Computed values

non-crystalline In-Zn oxide of metal composition In:Zn = 5:1, O atom (bonded to 4 In at 2.07 to 2.36 Å) (the lower in coupling of 2 such), defect-free, quenched sample 3 | r²SCAN with semicore states (remark: such values missed their lab check; a learned potential made the glass) | ¹⁷O quadrupolar coupling constant C_Q 2.10 MHz
wurtzite AlN (P63mc), Hf on Al's site next to Hf on Al's site, charge +1, spin 1/2, about Cs symmetry, nucleus: Hf with 4 N at 2.03 to 2.08 Å, part of the defect and with the most spin, mean of 2 alike | PBEsol on HSE06 geometries (remark: hardly checked against measurements for such a metal; the orbital term is left out, and may be large; the isotropic part lacks core polarization) | isotropic hyperfine coupling constant of ¹⁷⁷Hf 43.3 MHz | ¹⁷⁷Hf dipolar HFC A_dip (A∥ = A_iso + 2A_dip) 23.7 MHz
V_Ga + H near the Al₂O₃/GaN(0001) interface, 0.8 Å into the GaN from interface 1, the Ga face, (0001), of GaN against Al2O3 | r²SCAN (remark: one site in one model; a broken-symmetry spin state; not checked against measurements) | binding energy Eb referenced to an isolated H atom, positive for a bound state, with the defect charge unchanged at 0 4.85 eV
zinc-blende ZnSe (F-43m), vacancy of Zn next to interstitial H, in its lowest form at each charge | DD-r²SCAN (remark: not checked against measurements) | lowest of the three principal elastic dipole components, charge -1, Fermi level pinned to the VBM (positive = lattice dilation) -3.9 eV | elastic dipole tensor, middle principal component, q = -1, EF at VBM, positive if the defect expands the lattice -1.8 eV | P1 in the -1 charge state for EF = Ev (elastic dipole principal values ordered P1 ≥ P2 ≥ P3, positive for dilatation of the crystal) -1.8 eV
m-zirconia, Zr-site Si paired with Zr-site Si, charge +1, spin 1/2, about C1 symmetry, nucleus: O with 4 Zr at 2.15 to 2.37 Å, 2.5 Å from the atom with the most spin | DD-PBE0 on HSE06 geometries | isotropic ¹⁷O HFCC -13.9 MHz | electron–nuclear dipolar coupling constant T for ¹⁷O (A∥ = A_iso + 2T) -7.20 MHz | ¹⁷O CQ -0.85 MHz | ∫(ρ↑ − ρ↓) dV over the atom's Voronoi cell 0.041 electrons
a-SiOCN containing 11 at.% H (Si₄₀O₄₀N₁₈C₁₀H₁₄ cell), reaction Si-C + H2S → Si-SH + H-C of one molecule with one Si-C bond, at one 1.86 Å bond picked as typical, with the attacked Si bonded to 2 O, 1 N and 1 C, and the leaving C to 2 H and 2 Si at angles of 109°, 110° and 112° to the bond, before the molecule comes | r²SCAN+rVV10 (remark: the glass is a bond-switching model) | net atomic charge on the attacked Si (Bader) 3.12 e | net Bader charge on the departing C -1.48 e
planar-constrained hexagonal h-AlN with 16.7% of the cations replaced by Mg and 16.7% by Zr, clamped to the wurtzite phase's (0001) plane at +1% biaxial strain, one quasi-random Al32Mg8Zr8N48 cell | LDA (remark: not checked against measurements) | a lattice parameter 3.259 Å | cell length c 4.428 Å
La in place of Hf at the 180° domain wall on (010) in polar orthorhombic (Pca21) Hf0.5Zr0.5O2, with the tetragonal pattern kept and the polar layers in register, cations ordered in planes that alternate along c, at -1% biaxial strain across the polar axis, charge -1, defect at (0, 0, 0) of the non-polar parent's cell, one defect per 53 Å² of wall, wall moving with oxygen staying in its cation tetrahedron | HSE06 on r²SCAN+rVV10 geometries (remark: not checked against measurements; the wall slides freely from some places; uncorrected for its images' field, which can attract the wall) | Ea for domain-wall motion past the defect (overall, easy direction) 0.408 eV | Ea for domain-wall motion past the defect (overall, hard direction) 0.566 eV
ruthenium monosilicide (No. 221), vacancy-assisted Ga migration, on Ru's site, paired with a vacancy of Ru | PBEsol on r²SCAN geometries (remark: not checked against measurements; activation energies built on it missed their lab check) | migration energy for three-dimensional diffusion 3.69 eV | energy of the highest solute–vacancy exchange transition state above the lowest-energy solute–vacancy pair 3.69 eV
wurtzite gallium nitride (No. 186), N-site As paired with Ga-site Be, charge +1, atom: Be with 3 N at 1.68 to 1.74 Å and 1 As at 2.21 Å, part of the defect | r²SCAN ΔSCF (remark: such values missed their lab check, which had only other elements) | Be 1s core-level shift with respect to Be_Ga in the -1 charge state 0.80 eV
SiH₃F(ads) on HfSi(210) (Si-term., b < c < a) | r²SCAN+rVV10//rev-vdW-DF2 (remark: the same calculation in rev-vdW-DF2 missed its lab check on binding energies) | ΔG_ads (harmonic approximation, 200 °C, 10 Pa) -0.30 eV | ΔG_ads (harmonic approximation, 300 °C, 10 Pa) -0.04 eV | ΔG_ads (harmonic approximation, 400 °C, 10 Pa) 0.21 eV
bare rutile TiO2(110), ordered monolayer of the sulfonic acid C6H6O3S (R-SO3H → RSO3* + H*, R = phenyl, H* on a surface anion), 5.23 molecules per nm², 2 per cell | BEEF-vdW on rev-vdW-DF2 geometries (remark: this kind of calculation missed its lab check; sensitive to the slab's thickness; such changes were mostly too negative; not every molecule is bonded to the surface; protons moved, so the layer isn't quite the equation's product) | ΔΦ (vacuum level shift, no band bending) -0.40 eV
gas-phase ion-pair formation e⁻ + Hf(NMe2)(OH) → Hf(OH)⁻ + NMe2⁺ (rearranged) + e⁻ | ωB97M-V//ωB97X-D3(BJ) (remark: not checked against measurements; an electronic state is unsure) | Eth (thermochemical, 0 K) 9.76 eV
OH-covered monoclinic HfO₂(1̄11) (2.3 terminal OH nm⁻², 2.3 bridging OH nm⁻²), band of the antisymmetric C-H stretch of CH2 bonded to C and Ga (mixed with the antisymmetric C-H stretch of CH3 bonded to C; one mode per cell) at the reacting site after the step O-H* + GaEt3 → O-GaEt2* + C2H6, 1.3 nm² cell | r²SCAN+rVV10 (remark: not checked against measurements; the product may have lower forms) | IR intensity per cell with the field normal to the surface 7.3 km/mol
titanium (No. 194), suspended 1.07 nm diameter [0001]-oriented nanowire, 24 atoms per repeat | PBEsol on rescaled r²SCAN geometries (remark: not checked against measurements) | E − E_bulk per atom at 0 K 0.867 eV per atom | excess energy per unit nominal surface area at 0 K 2.19 J m-2
O₂ on α-cristobalite SiO₂(101) with 4.9 Cl/nm², coverage 0.61 per nm², intact | r²SCAN+rVV10 | slab deformation energy 0.00 eV | E(adsorbate in adsorbed geometry) − E(relaxed free adsorbate) 0.00 eV | ΔE_int of the deformed adsorbate and slab -0.14 eV | adsorption energy contribution from nonlocal vdW correlation -0.11 eV | adsorption ΔZPE 0.02 eV | highest harmonic vibrational frequency of the adsorbate 1624 cm⁻¹